Simulation summary

We ran DFT-PBE on an isolated sheet of CdSiSeTe2 (+1% uniaxial strain in its plane, at right angles to a shortest lattice vector) (remark: doubtful) and found that its work function is 4.67 eV. Experiment gives SnTe (Fm-3m) a longitudinal speed of sound of 3005 m/s, a transverse speed of sound of 1838 m/s and a Debye temperature of 132 K (cubic). We ran PW91 on rock-salt SnTe [Fm-3m] and found that its isotropic aggregate VP is 3.537 km/s, its shear sound speed (polycrystalline) is 2.102 km/s and its θD^el is 216.8 K. When a sheet of AuGaSeTe is calculated with DFT-PBEsol (remark: doubtful), the work function is 4.72 eV. We ran DFT-PBE on PdAg5Sn2 intermetallic [Pmm2] (+2% biaxial strain in the (100) plane) and found that its unit-cell parameter a is 4.700 Å, its unit-cell edge length b is 6.089 Å, its lattice parameter c is 5.374 Å, its density ρ is 9.536 g/cm3, its average distance from each atom to its closest neighbor is 2.892 Å and its shortest Pd–X distance (X in the first shell) is 2.825 Å. We ran PET-MAD-S 1.6 (machine-learned potential) on Ti5W3C4 [R3m] (+1% biaxial strain in the (0001) plane, other dimensions held) and found that its ΔE vs. the undeformed cell is 3.663 meV/atom and its average in-plane normal stress (+ tensile, − compressive) is 4.505 GPa. When sodium manganese vanadium fluoride (NaMnVF6) [P42nm] (+1% biaxial strain in the (001) plane) is calculated with CHGNet 0.3.0 (machine-learned potential), the V/N is 13.6 Å³/atom. We ran DFT-PBE on strontium lead zirconium oxide (SrPbZr2O6) [Pmm2] (-1.2% uniaxial strain along [010]) (remark: doubtful) and found that its electron effective mass m* is 1.28 m₀. We ran SCAN on copper cadmium nitride (Cu2Cd2N) [P4/mmm] (remark: doubtful: it includes the strain energy of another functional's geometry) and found that its enthalpy of formation is 0.36 eV atom⁻¹.